First-principles data

| formula | symmetry | case | theory | result | measured |
|---|---|---|---|---|---|
| tetragonal LaC₂ | #139 | - | r²SCAN | formation energy from the elements -0.32 eV atom⁻¹ | formation enthalpy = -17 kcal/mol, or -0.246 eV/atom (298 K) |
| SrHg₂Tl | #225 | wavelength: 532, thickness: 10 | GGA-PBEsol | minimum ħω_p over polarizations 6.43 eV; power reflection coefficient at 532 nm 61 %; −ε_1/ε_2 at 532 nm 0.33; color coordinate L* 79; a* (redness/greenness) -4; b* -7 | - |
| RbIBrCl | Pnma | - | r²SCAN+rVV10 | formation energy from the elements -1.22 eV atom⁻¹ | - |
| Si(OH)F₃ | #20 | - | r²SCAN+rVV10 | calculated smallest direct bandgap minus fundamental bandgap of an isolated layer 0.00 eV; monolayer ionization potential 8.87 eV; vacuum level difference across the freestanding monolayer 0.00 eV; calculated bulk-to-monolayer band-gap widening 0.03 eV; net magnetic moment per unit area of a freestanding monolayer 0 μB per nm² | - |
| NaCaBO₃ | #176 | - | DD-r²SCANH | minimum direct energy gap less the fundamental gap with the dielectric-dependent hybrid DD-r²SCANH 0.00 eV | - |
| Ba₂BiMgO₆ | #225 | - | r²SCAN | minimum ħω_p over polarizations 1.53 eV; integrated solar absorptance A_sol of an optically flat surface 82 %; visible light transmittance of a film 200 nm thick 57 %; power reflection coefficient at 633 nm 6 %; −ε_1/ε_2 at 633 nm 0.00; ΔR between polarizations at 633 nm 0 points | - |
| CsPd2Br9 | P-6m2 | no spin | r²SCAN+rVV10 | formation energy from the elements -0.51 eV atom⁻¹ | - |
| ZnBe2S3 | Pmn21 | carriers: holes | a model fitted to full electron-phonon transport (PBEsol, on bands fitted to HSE06's) | optimised power factor S²σ for hole doping (directional mean, model calibrated on full matrix elements) 8.8 μW/(cm K²) | - |
| RbIn₄Br₅ | #123 | - | r²SCAN | mass per unit volume 4.89 g/cc; decomposition energy (negative if stable) 59 meV/atom; E_coh 2.66 eV atom⁻¹ | - |
| ZnBe₂N₂ | #164 | - | r²SCAN | C_V per unit volume at 298 K (r²SCAN, harmonic) 3.37 MJ/(m³·K) | - |
| Cs₂LiPO₄ | #36 | - | r²SCAN+rVV10 | formation energy from the elements -2.50 eV atom⁻¹ | - |
| BaPtSi | P63/mmc | - | r²SCAN | formation energy from the elements -0.90 eV atom⁻¹ | - |